First-principles data

## TcSr2H6 in No. 225
r²SCAN results
band centre from the valence band top (filled shells, Tc 4d): -1.48 eV
band centre from the valence band top (filled shells, H 1s): -3.41 eV